{"formula": "Pt8GaSi2 (platinum gallium silicide)", "sg": "C2/m, No. 12", "xc": "DFT (r2SCAN)", "imaginary dielectric function ε2 (interband only) at 0.5 eV": 91, "imaginary dielectric function ε2 (interband only) at 0.75 eV": 36, "imaginary dielectric function ε2 (interband only) at 1 eV": 22, "imaginary dielectric function ε2 (interband only) at 1.25 eV": 17, "imaginary dielectric function ε2 (interband only) at 1.5 eV": 19, "imaginary dielectric function ε2 (interband only) at 2 eV": 21}